DFT results

Formula; Symmetry; System; Theory; Remark; Result
decomposition of surface-bound CH3OH to surface-bound CH2OH and H on Mo(321) with 6.3 coadsorbed Br atoms per nm²; -; 1.11 nm² surface supercell; optB88-vdW//rev-vdW-DF2; "not checked against measurements; the layer rearranges into a higher form than its reference, and a lower one may exist"; reaction energy with each species adsorbed separately 0.18 eV
(001)-oriented monoclinic HfO2 between two (111)-oriented TiN electrodes; -; "added O atom (bonded to 1 Hf at 1.97 Å and 3 Ti at 2.01 to 2.09 Å; 0.9 Å outside the electrode's outer plane) at interstitial O (0.9 Å outside the electrode's outer plane) in a stack"; LAK ΔSCF on r²SCAN geometries; "atoms' shifts narrowly missed their lab check; one small model of the interface; the shift's zero is unsure by a few tenths of an eV"; O 1s XPS chemical shift relative to the average binding energy 3–5.5 Å from the metal electrode in defect-free monoclinic HfO2(001) -0.26 eV
adlayer of dmap on Al-terminated Ni2Al3(10-11); -; 1.93 nm² cell, dmap: 1-dimethylamino-2-propoxide; optB88-vdW//rev-vdW-DF2; not checked against measurements; "ΔEf per adsorbate at θ = 0.5 nm⁻² (ref. CH4(g), H2O(g), NH3(g), H2(g)) 1.71 eV; ΔEf per adsorbate at θ = 1.0 nm⁻² (ref. CH4(g), H2O(g), NH3(g), H2(g)) 1.76 eV; ΔEf per adsorbate at θ = 1.6 nm⁻² (ref. CH4(g), H2O(g), NH3(g), H2(g)) 1.78 eV; ΔEf per adsorbate at θ = 2.1 nm⁻² (ref. CH4(g), H2O(g), NH3(g), H2(g)) 1.79 eV; ΔEf per adsorbate at θ = 2.6 nm⁻² (ref. CH4(g), H2O(g), NH3(g), H2(g)) 2.05 eV; ΔEf per adsorbate at θ = 4.1 nm⁻² (ref. CH4(g), H2O(g), NH3(g), H2(g)) 2.56 eV"
lone Mo atom on a substrate-free pristine 1T-SnS2 single layer; -; -; r²SCAN+rVV10; "this method missed its lab check; a lower state that displaces an atom of the sheet isn't counted"; "E_ads at the most favorable site, referenced to the isolated atom, positive for binding 4.35 eV; most favourable site energy per Mo atom relative to bulk Mo 1.64 eV"
diniobium nitride; P-31m, no. 162; fluorine diffusing interstitially, along [001], the slowest diffusion direction; r²SCAN+rVV10 + harmonic transition-state theory on rescaled r²SCAN geometries and vibrations; "not checked against measurements; the barrier for three-dimensional diffusion is at rougher settings; one hop wasn't confirmed by a DFT saddle, so a barrier may be higher"; "log₁₀[D(100 °C)/(m² s⁻¹)] -24.5; log₁₀[D(400 °C)/(m² s⁻¹)] -16.5; log₁₀[D(800 °C)/(m² s⁻¹)] -12.8; activation energy for diffusion from the Arrhenius slope at 400 °C 1.33 eV; base-10 logarithm of the Arrhenius prefactor for diffusion in m²/s at 400 °C -6.5"
amorphous Si3N4 surface terminated with 4.3 NH2 and 4.3 NH groups per nm²; -; "band of the antisymmetric Si-N stretch of N bonded to Hf and three Si (the lower in wavenumber of 2 such; one mode per cell) at the reacting site after the step N-H* + HfCl4 → N-HfCl3* + HCl, 1.2 nm² supercell"; r²SCAN+rVV10; "one small patch, and a learned potential made the glass; the product may have lower forms"; "bond length averaged over the stretching bonds 1.789 Å; Cartesian force constant of the bonded pair projected onto the bond axis 10.8 eV/Å²; portion of the band attributable to the stated motion 74 %"
pristine monoclinic HfO2(-111); -; "surface Hf atom (bonded to 5 O, and to F of the adsorbate; 1.0 Å below the adsorbate-free surface's top heavy atom) beside the adsorbed product of the step WF5* → WF4* + F* (earlier: WF6 dissociates at its bond to F), surface coverage 0.76 nm⁻²"; r²SCAN ΔSCF on r²SCAN+rVV10 geometries; "its lab check passed, but had no case like this; the product may have lower forms; less sure for a transition metal in a compound"; "hafnium 4f7/2 core-electron binding energy shift (ΔCEBE) from the same level in the substrate 0.45 eV; Hf 4f7/2 initial-state shift vs. the substrate line 0.28 eV; relaxation contribution to the Hf 4f7/2 chemical shift with respect to the substrate peak 0.17 eV"
gas-phase abstraction Rh(EtCp)(cod) + H → Rh(cyclo[C(CHCH3)CHCHCHCH])(cod) + H2; -; cod: 1,5-cyclooctadiene; ωB97M-V//ωB97X-D3(BJ); this method missed its lab check on activation energies; ΔH‡ (298 K, doublet path, vs. separated reactants) 16.3 kJ/mol
adsorbate-free rutile TiO2(110); -; reaction AlMe3 → AlMe2* + Me* (dissociative adsorption), surface cell area 1.15 nm²; ωB97M-V//r²SCAN+rVV10; "r2SCAN+rVV10 missed its lab check on barriers; a barrierless path may exist; other bonds change too; sensitive to the slab's thickness"; reverse barrier height Eb,rev 0.71 eV
reaction CH2CH* → CH2* + CH* on tetragonal MoSi2(110); -; -; non-spin-polarized r²SCAN+rVV10//rev-vdW-DF2 in VASP; "the same calculation in rev-vdW-DF2 missed its lab check; these minima needn't be the lowest"; "Ea,fwd (from the adjacent pre-TS minimum) 0.706 eV; reverse activation barrier from the local minimum immediately after the transition state 1.452 eV"
SiCl adsorbed on the Si-terminated Mo3Si(110) surface precovered with 14.8 Si atoms/nm²; -; 1.35 nm² surface supercell; rev-vdW-DF2; "this method missed its lab check on clean surfaces; the layer has a lower arrangement that the search missed; the clean surface was searched harder than the layer"; change in adsorption energy relative to the clean surface (positive = weaker binding) 0.58 eV
α-cristobalite SiO2(101) with a single-silanol density of 4.9 nm⁻²; -; band of the antisymmetric C-H stretch of CH3 bonded to O (6 modes per cell) at the reacting site after the step Hf-O-H* + Ti(OMe)4 → Hf-O-Ti(OMe)3* + MeOH (earlier: HfCl4 binds at O-H and loses Cl as HCl, then H2O replaces the grafted group's Cl with OH, releasing HCl (three times)), 1.6 nm² supercell; rev-vdW-DF2; "not checked against measurements; the product may have lower forms"; per-cell infrared absorption intensity for light polarized normal to the surface 38 km/mol
perovskite-type SrTiO3 in which calcium replaces 1 of the strontium atoms and zirconium replaces 1 of the titanium atoms in 8 formula units; -; one special quasirandom structure, stress-free geometry, space group P1, pseudocubic a ≤ b ≤ c, mechanically clamped single domain at 0 K; r²SCAN+rVV10 with PBEsol's Born charges and ε∞; "this method missed its lab check; the perovskite cell's tilts and polarity may come from its cation order; seems to include a switch that may be irreversible; the cell is polar, so this may be a frozen ferroelectric's response; omits the quantum motion that keeps real SrTiO3 non-polar"; "b-axis relative permittivity between −1 and +1 MV/cm 196; induced polarisation along the b axis at 1 MV/cm, in the stiffer sense 7.79 μC cm⁻²; stored energy density at 1 MV/cm along the b axis for the stiffer field polarity 3.44 J/cm³; electric-field-induced polarisation under 1 MV/cm in the more polarisable sense of the b axis 26.70 μC cm⁻²; energy storage density at 1 MV/cm along b, in the softer direction 6.91 J/cm³"
second transition state (TS2) of Cd–S bond oxidation by Br2 in water, Cd(OH)(H2O)2–SH CdS model cluster; -; "3 further explicit waters, etchant at 1 mol/L, multistep oxidation; at this point: Br-Br breaks and 2 H transfers"; ωB97M-V/SMD//B3LYP-D4; -; "Wiberg bond order (WBO) of the cadmium–sulfur bond to the leaving group 0.21; central Cd atomic charge (IAO) 1.53 e; IAO charge on the leaving S -0.36 e"
bare InP(110) surface; -; "surface In atom (bonded to 3 P, and to O of the adsorbate; 0.5 Å below the adsorbate-free surface's top heavy atom) beside intact adsorbed HCOOH, surface coverage 0.68 nm⁻²"; r²SCAN on r²SCAN+rVV10 geometries; -; "In Bader charge (ground state) 1.02 e; final-state partial charge on In from Bader analysis, including the charge of the core hole 1.19 e"
clean InAs(001) beta2(2x4); -; reaction PH3(g) → PH2* + H* (dissociative adsorption) at the two atoms of one dimer (bare As and bare As), top-layer dimer, 2.96 nm² cell; HSE06-D3(BJ)//r²SCAN+rVV10; not checked against measurements; "energy of adsorption before reaction, with negative values for bound states -0.77 eV; E_rxn (product vs. separated reactants) -0.02 eV"